formula & symmetry & theory & remark & result \\
\hline
ordered Mg$_{0.5}$Cd$_{0.5}$HOCl & P3m1, no. 156 & GGA-PBEsol & without LO-TO splitting & maximum zone-center phonon frequency (no LO-TO splitting) 3579 1/cm \\
Li2GeO3 & P212121 & r²SCAN & - & electron band mass 0.50 m₀ \\